First-principles data

a free-standing (001) film of 4 cation layers cut from non-polar orthorhombic (Pbcn) ZrO2, indexed on a 5.0 × 5.6 × 5.2 Å cell, bare by r²SCAN+rVV10 (remark: not checked against measurements; the Pbcn crystal isn't quite a minimum; the film left that phase as it relaxed, and what it became depends on the search) => distance between cation planes 1 and 2, counting inward from the surface (average of top and bottom faces) 2.760 angstrom, distance between cation planes 2 and 3, counting inward from the surface (average of top and bottom faces) 2.731 angstrom
amorphous In-Ga-Zn oxide (In:Ga:Zn = 2:2:1), O atom (bonded to 1 In and 2 Ga; 3.40 Å from the defect) at interstitial H (charge +1; as a hydroxyl; nearest metals Ga at 2.3 Å, Ga at 2.5 Å, Zn at 2.6 Å, In at 2.7 Å and Zn at 3.2 Å) by r²SCAN (remark: such values missed their lab check; a learned potential made the glass) => ¹⁷O quadrupole coupling constant (C_Q) -2.52 MHz, quadrupole asymmetry parameter η 0.83
aqueous oxidation of the Si-H bond of Si(OSiH3)3-H (a cluster model of silicon's native oxide) by H2O2 with F⁻, 3 further explicit waters, etchant at 1 mol/L, its parts already together, multistep oxidation by ωB97M-V/C-PCM//B3LYP-D4 (remark: this method missed its lab check) => Gibbs free energy of association of the separated reactants into the reactant complex at 25 °C 38.1 kJ mol⁻¹, free energy of TS1 (Si–O formation with H transfer) relative to the isolated reactants at 25 °C 51.7 kJ mol⁻¹, relative Gibbs energy of the intermediate adduct (25 °C, separated reactants taken as zero) 42.6 kJ mol⁻¹, G$_{rel}$ of the product complex (25 °C, reference: infinitely separated reactants) -420.0 kJ mol⁻¹
Si$_{22}$C$_{22}$O$_{33}$H$_{66}$ supercell representing low-k OSG (SiCOH) with one terminal methyl per Si, reaction Si-CH3 + HF → Si-F + CH4 of one molecule with one Si-CH3 bond, at one 1.84 Å bond picked as typical, with the attacked Si bonded to 3 O and 1 C, and the leaving C to 3 H and 1 Si at angles of 110°, 111° and 112° to the bond by transition-state theory on r²SCAN+rVV10 (remark: not checked against measurements; the glass is a bond-switching model; may be several orders of magnitude too high; no tunnelling or back reaction) => log₁₀ k (k in s⁻¹, from the reactant complex, 25 °C) -18.6, reaction rate per bond at 25 °C in equilibrium with a gas reservoir at 1 bar (log10 of the value in s⁻¹) -18.7
NH$_{3}$* on Cl-precovered Rh(111), 6.0 Cl nm⁻², 1.01 nm² cell by optB88-vdW//rev-vdW-DF2 (remark: the same calculation in rev-vdW-DF2 missed its lab check on clean surfaces) => chemisorption or physisorption energy (negative if bound) -1.41 eV, E$_{ads}$ − E$_{ads}$(clean surface), positive if weaker -0.27 eV
amorphous Ti35Al15N50, without spin by r²SCAN (remark: a learned potential made the glass) => ⟨q$_{Bader}$(Al)⟩ 2.34 e, ⟨q$_{Bader}$(N)⟩ -1.94 e, ⟨q$_{Bader}$(Ti)⟩ 1.77 e
aqueous cleavage of the Al-O bond of Al(OH)2(H2O)-OSi(OH)3 (a cluster model of a silicate of Al) by NH2OH (by its O), 3 further explicit waters, etchant at 1 mol/L, a path on which the metal first binds the new group by PBE0-D3(BJ)/SMD//B3LYP-D4 (remark: this method missed its lab check; the metal has fewer neighbors than in many solids, so may react far more easily than its film; the metal may hold too few waters; ωB97M-V's barriers on metals are below measured ones; forms with a further bridge, which can be much lower, were left out) => largest free energy barrier at 25 °C measured from the reactants or any preceding minimum 57.8 kJ mol⁻¹, log10 of the pseudo-first-order Eyring rate constant per bond in s⁻¹ at 25 °C and 1 mol/L etchant 2.7
3-atom ruthenium cluster on the (0001) surface of titanium, lowest form found, unreacted with the surface by GGA-PBEsol (remark: the same calculation in r2SCAN+rVV10 missed its lab check; includes a change of the slab's own moment; the program warned about an electronic state; the slab's magnetism may be an artefact) => energy gain per atom on clustering of isolated adatoms (positive if clustering is favorable) -0.07 eV, E$_{detach}$ (one atom to an isolated adatom) -0.06 eV, E$_{f}$/atom, referenced to the bulk metal -0.12 eV, per-atom atomization energy of the supported cluster, to free atoms and the bare surface 7.89 eV
the reaction Ru(CH2CHCHCH2)(PhEt)* + O* → Ru(CH2CHCHCH)(PhEt)* + OH* on Ru(10-11), PhEt: ethylbenzene by harmonic transition-state theory on RPBE//rev-vdW-DF2 => log10 of the forward rate constant in s⁻¹ at 200 °C, per site at unit coverages -2.4, log10 of the forward rate constant in s⁻¹ at 300 °C, per site at unit coverages 0.4, log10 of the forward rate constant in s⁻¹ at 400 °C, per site at unit coverages 2.3, log10 of the backward rate constant in site⁻¹ s⁻¹ at 300 °C and unit coverages 5.3
process ICl(g) + e⁻ → I(g) + Cl⁺(g) + 2e⁻ by B2GP-PLYP-D3(BJ)//ωB97X-D3(BJ) (remark: not checked against measurements) => reaction threshold energy from thermochemistry at 0 K 14.85 eV
Mo + Ba system (two neutral atoms in free space), lowest electronic state found, the interaction energy over the bare nuclei's repulsion by scalar-relativistic r²SCAN (remark: not checked against measurements) => screening function Φ(R = 0.35 Å) 0.0909, screening function Φ(R = 0.4 Å) 0.0716, screening function Φ(R = 0.45 Å) 0.0580, screening function Φ(R = 0.5 Å) 0.0478, screening function Φ(R = 0.6 Å) 0.0327, screening function Φ(R = 0.7 Å) 0.0221
amorphous In-Ga-Zn-O (In:Ga:Zn = 1:1:2), O atom (bonded to 1 In, 1 Ga and 2 Zn; to 1 In, 1 Ga and 1 Zn without the defect; 2.98 Å from the defect) at interstitial H (charge -1; as H on metal; nearest metals Ga at 1.6 Å, Zn at 2.1 Å, Zn at 3.0 Å, In at 3.2 Å and Zn at 3.3 Å) by HSE06 on r²SCAN geometries (remark: such values missed their lab check; a learned potential made the glass; usually not the lowest form at this charge; includes a lasting rearrangement of the glass) => ¹⁷O quadrupole coupling constant (C_Q) -3.82 MHz